{"formula": "HgO2", "sg": "Pbca", "xc": "r2SCAN+rVV10", "me* [m_0]": 0.50}
{"formula": "Sr5Cd4In", "sg": "P4/mmm", "xc": "DFT-r2SCAN", "Sr 4d projected DOS at the Fermi level (states/eV per Sr atom)": 0.72, "Cd 4d projected DOS at the Fermi level (states/eV per Cd atom)": 0.006, "In 5s projected DOS at the Fermi level (states/eV per In atom)": 0.039, "In 5p projected DOS at the Fermi level (states/eV per In atom)": 0.66}
{"formula": "monoclinic Ca₂Ni₃Al₉", "sg": "C2/c", "xc": "DFT-r2SCAN", "Ca 3d projected DOS at the Fermi level (states/eV per Ca atom)": 0.28, "Ni 3d projected DOS at the Fermi level (states/eV per Ni atom)": 0.14, "Al 3p projected DOS at the Fermi level (states/eV per Al atom)": 0.14}
{"formula": "trigonal TlCrTe₂", "sg": "P-3m1", "xc": "DFT-HSE06", "theoretical Eg [eV]": 0.0}